Calculated properties

(011̄2)-oriented Cr₂O₃ with a clean surface, reaction Cr* + ZrCl4(g) → [1 Zr in Cr's place, with 1 Cl adsorbed]* + CrCl3(g) at a top Cr atom (originally bonded to 5 O), surface unit cell of 1.32 nm² by rev-vdW-DF2//r²SCAN+rVV10 (remark: not checked against measurements) → energy of reaction for the conversion -0.19 eV
(110)-oriented rutile TiO₂ with a bare surface, reaction Ti* + 2 GaCl3(g) → [2 Ga in Ti's place, with 2 Cl adsorbed]* + TiCl4(g) at a top Ti atom (originally bonded to 5 O), surface unit cell of 1.15 nm² by HSE06-D3(BJ)//r²SCAN+rVV10 (remark: not checked against measurements; sensitive to the slab's thickness; the new atom lies far from the old one's site) → energy of reaction for the conversion -1.11 eV
Al₂O₃(0001) (α phase, bare surface), reaction Al* + SnCl4(g) → [1 Sn in Al's place, with 1 Cl adsorbed]* + AlCl3(g) at a top Al atom (originally bonded to 3 O), surface unit cell of 1.37 nm² by HSE06-D3(BJ)//r²SCAN+rVV10 (remark: not checked against measurements) → energy of reaction for the conversion 0.55 eV
clean (0001) face of hexagonal-phase La₂O₃, reaction La* + TaCl5(g) → [1 Ta in La's place, with 2 Cl adsorbed]* + LaCl3(g) at a top La atom (originally bonded to 6 O), surface unit cell of 1.20 nm² by ωB97M-V//r²SCAN+rVV10 (remark: not checked against measurements) → energy of reaction for the conversion -3.51 eV
adsorbate-free Y₂O₃(111) (bixbyite), reaction Y* + In(CH3)3(g) → [1 In in Y's place]* + Y(CH3)3(g) at a top Y atom (originally bonded to 5 O), surface unit cell of 1.94 nm² by HSE06-D3(BJ)//r²SCAN+rVV10 (remark: not checked against measurements) → energy of reaction for the conversion 5.30 eV